Cu4MnSi2S7 in C2
functional: DFT-LDA
magnetic moment per atom: 0.36 μB per atom

tetragonal Fe4Ir in No. 87, +2.4% (100) biaxial strain
functional: r2SCAN meta-GGA
magnetic moment per atom: 2.37 μB per atom